DFT results

LiCu3S2 (space group Ibam) was studied in r²SCAN, where its electron mass (along c) equals 0.24 m_e, its electron mass (along b) equals 0.25 m_e and its electron mass (along a) equals 0.41 m_e. Within r²SCAN+rVV10, yttrium silver neptunium sulfide (YAgNpS₄) (space group Imma) is found to have an electron mass (along b) of 1.6 m_e and an electron mass (along a) of 38 m_e. Within r²SCAN, Na₂BaSr₂Sn₂ intermetallic (space group R3̄m) is found to have an electron mass (in the ab plane) of 0.76 m_e and an electron mass (along c) of 0.28 m_e. Within r²SCAN+rVV10, potassium copper osmium chloride (KCuOsCl₆) (space group C2) is found to have an electron mass (at 4° from the normal to the bc plane) of 7.4 m_e, an electron mass (at 4° from c) of 12 m_e and an electron mass (along b) of 33 m_e. Within r²SCAN, CuZn2F6 (space group P42/mnm) is found to have an electron mass (in the ab plane) of 23 m_e. Within r²SCAN, Pb₂(CN₂)Cl₂ (space group C2/m) is found to have an electron mass (along b) of 0.48 m_e, an electron mass (at 5° from [101]) of 0.53 m_e and an electron mass (at 9° from [10−1]) of 2.1 m_e. ZnIn2CrF6 (space group I4/mmm) was studied in r²SCAN+U, where its electron mass (in the ab plane) equals 0.36 m_e and its electron mass (along c) equals 0.84 m_e. silver copper chloride (Ag₂Cu₂Cl₅) (space group P2₁/m) was studied in r²SCAN+rVV10, where its electron mass (along b) equals 3.9 m_e, its electron mass (at 9° from a) equals 7.1 m_e and its electron mass (at 9° from the normal to the ab plane) equals 29 m_e. rubidium copper phosphide (Rb₃Cu₃P₂) (space group R3̄m) was studied in r²SCAN+rVV10, where its electron mass (in the ab plane) equals 0.43 m_e and its electron mass (along c) equals 0.49 m_e. Within r²SCAN, SrYBS₄ (space group P2₁/m) is found to have an electron mass (along b) of 0.58 m_e, an electron mass (at 13° from c) of 0.59 m_e and an electron mass (at 13° from the normal to the bc plane) of 1.7 m_e. Within r²SCAN, strontium ruthenium nitride (Sr₅Ru₂N₇) (space group P1̄) is found to have an electron mass (at 7° from [101]) of 2.1 m_e, an electron mass (at 8° from [110]) of 4.7 m_e and an electron mass (at 2° from [1−1−1]) of 12 m_e. Within r²SCAN+rVV10, Cs₂IrCl₅F (space group I4mm) is found to have an electron mass (in the ab plane) of 11 m_e and an electron mass (along c) of 11 m_e.